DFT results

[r2SCAN+rVV10] uncovered (0001) face of ruthenium, loss peak (mostly the antisymmetric C-H stretch of CH3 bonded to N) in the infrared difference spectrum (after less before, reacting groups only, field normal to the surface, 20 cm-1 line width) of the step NMe2* + H* → HNMe2 (earlier: HNMe2 dissociates at a bond to H), cell area 1.0 nm² (remark: not checked against measurements; the product may have lower forms): IIR lost per cell (one line of equal height) = 1.4 km/mol
[r2SCAN+rVV10] otherwise H-covered Si(110), loss peak (mostly the Si-H stretch of SiH bonded to three Si) in the infrared difference spectrum (after less before, reacting groups only, field normal to the surface, 20 cm-1 line width) of the step Cl* + H* → HCl(g) (at two bonded surface atoms (Si-Cl and Si-H)), 1.3 nm² cell (remark: not checked against measurements; this method's intensities are noisy on Si and Ge, and weak ones by twofold or more; the product may have lower forms): IIR lost per cell (one line of equal height) = 13 km/mol
[r2SCAN+rVV10] H-covered Ge(111) surface, loss peak (mostly the Ge-H stretch of GeH bonded to three Ge) in the infrared difference spectrum (after less before, reacting groups only, field normal to the surface, 20 cm-1 line width) of the step GeH3(g) + H* → GeH4(g) (at a surface Ge atom), cell area 1.2 nm² (remark: not checked against measurements; this method's intensities are noisy on Si and Ge, and weak ones by twofold or more; the product may have lower forms): IIR lost per cell (one line of equal height) = 27 km/mol
[r2SCAN+rVV10] hydroxylated monoclinic ZrO2(-111), with 4.5 bridging OH per nm², loss peak (mostly the O-H stretch of OH bonded to two Zr) in the infrared difference spectrum (after less before, reacting groups only, field normal to the surface, 20 cm-1 line width) of the step O-H* + SiMe3(NMe2) → O-SiMe3* + HNMe2, 1.3 nm² cell (remark: not checked against measurements; the product may have lower forms): IIR lost per cell (one line of equal height) = 9.3 km/mol
[r2SCAN+rVV10] hydroxylated α-Al2O3(0001) surface with 15.3 bridging OH groups per nm², loss peak (mostly the O-H stretch of OH bonded to two Al; the lower in wavenumber of 2 such) in the infrared difference spectrum (after less before, reacting groups only, field normal to the surface, 20 cm-1 line width) of the step O-H* + Hf(OMe)4 → O-Hf(OMe)3* + MeOH, cell area 1.4 nm² (remark: not checked against measurements; the product may have lower forms): IIR lost per cell (one line of equal height) = 16 km/mol
[r2SCAN+rVV10] (0001)-oriented 4H-SiC with bilayer surface steps and an adlayer of H, loss peak (mostly the Si-H stretch of SiH bonded to three C) in the infrared difference spectrum (after less before, reacting groups only, field normal to the surface, 20 cm-1 line width) of the step H* + H* → H2(g) (at an atom of a step's edge and the lower terrace's nearest (C-H and Si-H); with very narrow terraces), cell area 2.6 nm² (remark: not checked against measurements; the product may have lower forms): IIR lost per cell (one line of equal height) = 14 km/mol
[r2SCAN+rVV10] β-Si3N4(0001) with 6.0 NH2/nm² and 6.0 NH/nm², loss peak (mostly the scissor of NH2 bonded to Si) in the infrared difference spectrum (after less before, reacting groups only, field normal to the surface, 20 cm-1 line width) of the step N-H* + SiH2I2 → N-SiH2I* + HI, cell area 1.5 nm² (remark: not checked against measurements; the product may have lower forms): IIR lost per cell (one line of equal height) = 30 km/mol
[r2SCAN+rVV10] α-cristobalite SiO2(101) with 4.9 single silanols per nm², loss peak (mostly the O-H stretch of weakly hydrogen-bonded OH bonded to Si; the higher in wavenumber of 2 such) in the infrared difference spectrum (after less before, reacting groups only, field normal to the surface, 20 cm-1 line width) of the step O-HfCl3* + NH3 → O-HfCl2(NH2)* + HCl (earlier: HfCl4 binds at O-H and loses Cl as HCl), 1.6 nm² cell (remark: not checked against measurements; the product may have lower forms): IIR lost per cell (one line of equal height) = 2.7 km/mol
[r2SCAN+rVV10] hydroxylated monoclinic HfO2(-111), with 2.3 terminal OH and 2.3 bridging OH per nm², loss peak (mostly the O-H stretch of OH bonded to Hf) in the infrared difference spectrum (after less before, reacting groups only, field normal to the surface, 20 cm-1 line width) of the step OH* + EtSH → SEt* + H2O, 1.3 nm² cell (remark: not checked against measurements; the product may have lower forms): IIR lost per cell (one line of equal height) = 13 km/mol
[r2SCAN+rVV10] (10-10) face of AlN whose topmost Al atoms each carry one NH2 and whose topmost N atoms each carry one H, loss peak (mostly the scissor of NH2 bonded to Al) in the infrared difference spectrum (after less before, reacting groups only, field normal to the surface, 20 cm-1 line width) of the step N-H* + SiMe3(NMe2) → N-SiMe3* + HNMe2, cell area 0.9 nm² (remark: not checked against measurements; the product may have lower forms): IIR lost per cell (one line of equal height) = 32 km/mol